First-principles data

Compound; System; Functional; Remark; Result
host O atom near the interface of a-HfO2 on a-InGa3Zn2O8; 0.2 Å into the amorphous HfO2 from interface 1, total charge +1, reaction: O-H → H on another O, sought towards the channel's middle; HSE06; "one path at one site in one model; not checked against measurements"; "forward activation energy 0.25 eV; reverse barrier 0.16 eV; energy change of the reaction (products minus reactants) 0.09 eV"
regular As-As bond near the Al2O3/As-terminated GaAs(001) interface; 1.0 Å into the GaAs from interface 1, the upper As-terminated (001) face of GaAs against Al2O3, total charge 0, reaction: As-As + H2O → As-OH + H-As; HISS; "one path at one site in one model; an end point may not be fully relaxed; not checked against measurements"; "forward activation energy 2.04 eV; reverse barrier 0.69 eV; energy change of the reaction (products minus reactants) 1.35 eV"
regular Si-O bond near the interface of SiO2 on the polar faces of GaN; 1.3 Å into the amorphous SiO2 from interface 1, the Ga face, (0001), of GaN against SiO2, total charge 0, reaction: Si-O + HF → Si-F + H-O; RPBE; "one path at one site in one model; not checked against measurements"; "forward activation energy 2.00 eV; reverse barrier 2.19 eV; energy change of the reaction (products minus reactants) -0.18 eV"
N-vacancy defect near the interface between Al2O3 and GaN(0001); 6.2 Å into the GaN from interface 2, the N face, (000-1), of GaN against Al2O3, total charge +2, reaction: H in the N vacancy → the vacancy + H on a nearby anion; HSE06; "one path at one site in one model; not checked against measurements"; forward activation energy 2.29 eV
a-HfO2/a-Al2O3 interface with a nearby oxygen vacancy; 0.9 Å into the amorphous Al2O3 from interface 1, total charge +1, reaction: H in the O vacancy → the vacancy + H on a nearby anion; HISS; "one path at one site in one model; not checked against measurements"; forward activation energy 3.35 eV
an O vacancy near the interface of amorphous Al2O3 on amorphous InGaZn4O7; 1.9 Å into the amorphous Al2O3 from interface 1, total charge +2, reaction: H in the O vacancy + H on a nearby anion → the vacancy + H2; r²SCAN; "one path at one site in one model; the reactants have a lower arrangement; not checked against measurements"; "forward activation energy 0.52 eV; energy change of the reaction (products minus reactants) 0.01 eV"
missing O atom near the interface of amorphous SiO2 with amorphous InGaZnO4, atomistic model 2; 0.5 Å into the amorphous InGaZnO4 from interface 2, total charge 0, reaction: among the atoms of the O vacancy + H2, a step that breaks In-Si, Zn-O and H-H and forms In-O, In-O, In-O, In-H, Zn-O, Zn-O and Si-H; HISS; "one path at one site in one model; a more direct path may be much lower; not checked against measurements"; "forward activation energy 1.27 eV; reverse barrier 2.24 eV"
O vacancy near the interface of SiO2 on 4H-SiC, polar (0001)/(000-1) faces; 5.2 Å into the amorphous SiO2 from interface 1, the Si face, (0001), of 4H-SiC against SiO2, total charge 0, reaction: Si-Si + H2 → Si-H + H-Si; RPBE; "one path at one site in one model; not checked against measurements"; "forward activation energy 2.23 eV; reverse barrier 2.91 eV; energy change of the reaction (products minus reactants) -0.68 eV"
an N vacancy near the interface of Si3N4 on the polar faces of GaN; 1.4 Å into the amorphous Si3N4 from interface 2, the N face, (000-1), of GaN against Si3N4, total charge +1, reaction: the N vacancy + H2 → 2 H on its cations; HISS; "one path at one site in one model; the bonds that change differ from those named; the reactants have a lower arrangement; not checked against measurements"; "forward activation energy 0.80 eV; energy change of the reaction (products minus reactants) -0.58 eV"
As dangling bond (backed by one Al, one Ga and one In) near the interface of Al2O3 on As-terminated In0.5Ga0.5As(001); 1.1 Å into the In0.5Ga0.5As from interface 1, the upper As-terminated (001) face of In0.5Ga0.5As against Al2O3, total charge 0, reaction: As-H → bare As + H in a nearby bond; HISS; "one path at one site in one model; the bonds that change differ from those named; not checked against measurements"; "forward activation energy 1.50 eV; reverse barrier 0.61 eV; energy change of the reaction (products minus reactants) 0.89 eV"
normal Hf-O bond near the interface of a-HfO2 on a-In2O3; 2.0 Å into the amorphous HfO2 from interface 1, total charge 0, reaction: Hf-O + H2 → Hf-H + H-O; RPBE; "one path at one site in one model; an end point may not be fully relaxed; not checked against measurements"; forward activation energy 1.61 eV
near-interface Si dangling bond (back bonds: 2 Si, 1 O) in a HfO2/SiO2/Si(001) stack; 0.6 Å into the Si from interface 1, the upper (001) face of Si against SiO2, total charge 0, reaction: Si• + HF → Si-F + H; RPBE; "one path at one site in one model; the released atom ends up bonded, not free; not checked against measurements"; "forward activation energy 1.72 eV; reverse barrier 1.43 eV; energy change of the reaction (products minus reactants) 0.30 eV"
an N vacancy near the interface of SiO2 on the polar faces of Al0.25Ga0.75N; 1.3 Å into the Al0.25Ga0.75N from interface 1, the metal face, (0001), of Al0.25Ga0.75N against SiO2, total charge +2, reaction: H in the N vacancy → the vacancy + H on a nearby anion; r²SCAN; "one path at one site in one model; may include a change elsewhere in the stack; not checked against measurements"; "forward activation energy 1.49 eV; reverse barrier 2.06 eV; energy change of the reaction (products minus reactants) -0.57 eV"
threefold-coordinated Si atom with one dangling bond and three O neighbours, near the interface between SiO2 and Si0.75Ge0.25(001) strained to the Si lattice; 3.6 Å into the amorphous SiO2 from interface 2, total charge 0, reaction: Si-H + H′2 → Si-H′ + HH′; r²SCAN+rVV10; "one path at one site in one model; the same calculation in HSE06 missed its lab check"; "forward activation energy 2.35 eV; reverse barrier 2.62 eV; energy change of the reaction (products minus reactants) -0.27 eV"
regular near-interface Si-Si bond in a nitrided-SiO2/Si(001) stack; 1.2 Å into the Si from interface 1, total charge 0, reaction: Si-Si + H2O → Si-OH + H-Si; HISS; "one path at one site in one model; not checked against measurements"; "forward activation energy 2.33 eV; reverse barrier 1.67 eV; energy change of the reaction (products minus reactants) 0.66 eV"
silicon dangling bond back-bonded to one oxygen and two germanium atoms near the interface of HfO2/SiO2 on Si0.75Ge0.25(001) biaxially strained to match silicon; 0.4 Å into the Si0.75Ge0.25 from interface 4, the lower (001) face of Si0.75Ge0.25 against SiO2, total charge 0, reaction: Si• + HCl → Si-Cl + H; r²SCAN+rVV10; "one path at one site in one model; the released atom ends up bonded, not free; not checked against measurements"; forward activation energy 0.84 eV
Si4O5N2 on Si(001); Si dangling bond (backed by three Si, a centre of the Pb family) near the interface, 0.9 Å into the Si from interface 1, total charge 0, reaction: Si• + H2 → Si-H + H; HISS; "one path at one site in one model; the released atom ends up bonded, not free; the reactants have a lower arrangement; the same calculation in HSE06 missed its lab check"; "forward activation energy 0.36 eV; energy change of the reaction (products minus reactants) -0.07 eV"
near-interface Si dangling bond backed by three N, Si3N4 on the polar faces of Al0.25Ga0.75N; 5.1 Å into the amorphous Si3N4 from interface 2, the N face, (000-1), of Al0.25Ga0.75N against Si3N4, total charge +1, reaction: Si-H + H on an anion → bare Si + H2; HISS; "one path at one site in one model; the H2 is bound to the site; the reactants have a lower arrangement; not checked against measurements"; "forward activation energy 2.04 eV; energy change of the reaction (products minus reactants) 1.37 eV"
V_O defect in the interface region of Al2O3 on Ge(001); 0.4 Å into the amorphous Al2O3 from interface 1, the upper (001) face of Ge against Al2O3, total charge 0, reaction: among the atoms of the O vacancy + H2, a step that breaks Ge-H, Ge-H and Al-O and forms Ge-H, Ge-H, Ge-O, O-Al, Al-O and Al-H; r²SCAN; "one path at one site in one model; a more direct path may be much lower; not checked against measurements"; "forward activation energy 1.18 eV; reverse barrier 0.74 eV"
V_O near the interface of orthorhombic Hf0.5Zr0.5O2 with its (100) face on amorphous SiO2; 0.6 Å into the amorphous SiO2 from interface 1, total charge +1, reaction: H in the O vacancy → the vacancy + H on a nearby anion; r²SCAN; "one path at one site in one model; not checked against measurements"; "forward activation energy 2.39 eV; reverse barrier 0.40 eV; energy change of the reaction (products minus reactants) 1.99 eV"
oxygen vacancy (V_O) in the vicinity of the β-Ga2O3(-201)/amorphous SiO2 interface; 1.0 Å into the β-Ga2O3 from interface 1, total charge +1, reaction: H in the O vacancy → the vacancy + H on a nearby anion; r²SCAN; "one path at one site in one model; not checked against measurements"; "forward activation energy 1.97 eV; reverse barrier 0.37 eV; energy change of the reaction (products minus reactants) 1.61 eV"
a-HfO2/a-In3GaZn2O8 interface with a nearby oxygen vacancy; 0.5 Å into the amorphous In3GaZn2O8 from interface 1, total charge +2, reaction: H in the O vacancy + H on a nearby anion → the vacancy + H2; HISS; "one path at one site in one model; the reactants have a lower arrangement; not checked against measurements"; "forward activation energy 0.98 eV; energy change of the reaction (products minus reactants) 0.80 eV"
O vacancy near the interface between monoclinic HfO2(001) and amorphous SiO2, HfO2 on top; 0.2 Å into the monoclinic HfO2 from interface 1, total charge 0, reaction: the O vacancy + H2 → 2 H on its cations; RPBE; "one path at one site in one model; not checked against measurements"; "forward activation energy 1.05 eV; reverse barrier 1.42 eV; energy change of the reaction (products minus reactants) -0.37 eV"
a-Al2O3/a-InGa3Zn2O8 interface with a nearby oxygen vacancy; 2.0 Å into the amorphous Al2O3 from interface 1, total charge +2, reaction: H in the O vacancy + H on a nearby anion → the vacancy + H2; HSE06; "one path at one site in one model; not checked against measurements"; "forward activation energy 1.73 eV; reverse barrier 0.55 eV; energy change of the reaction (products minus reactants) 1.17 eV"